First-principles data

At the PET-OMat-S (machine-learned potential) level, MgCu2-type Ni2Y shows a lowest optical phonon at the zone centre (negative if imaginary) of 122.5 cm⁻¹. At the PET-OMAD-S (machine-learned potential) level, PdTa5 (P4/mmm) shows a lowest optical phonon at the zone centre (negative if imaginary) of 69.08 cm⁻¹. At the SevenNet-0 (machine-learned potential) level, CoHfGe2 (P4/nmm) shows a lowest optical phonon at the zone centre (negative if imaginary) of 72.11 cm⁻¹. At the PET-OMat-S (machine-learned potential) level, lithium orthoantimonate (Li3SbO4) (I4/mmm) shows a lowest optical phonon at the zone centre (negative if imaginary) of -163.9 cm⁻¹. At the MACE-MPA-0+D3(BJ) (machine-learned potential) level, AlScYLaO6 (R3) shows a lowest optical phonon at the zone centre (negative if imaginary) of 118.8 cm⁻¹. At the r²SCAN level, hexalithium uranate (Li6UO6) (R-3m) (+1% isotropic strain within the (0001) plane) shows a lowest optical phonon at the zone centre (negative if imaginary) of 62.20 cm⁻¹, a mean electronic relative permittivity of 3.032, a long-wavelength refractive index (mean over directions) of 1.741 and a birefringence (extraordinary less ordinary index) of -0.071. At the r2SCAN+D3(BJ) level, C18H16N2O4 (P-1) (at 3 gigapascals) shows a lowest optical phonon at the zone centre (negative if imaginary) of 74.76 cm⁻¹. At the SevenNet-l3i5 (machine-learned potential) level, Ni2NbSi2 (I4/mmm) shows a lowest optical phonon at the zone centre (negative if imaginary) of 130.1 cm⁻¹.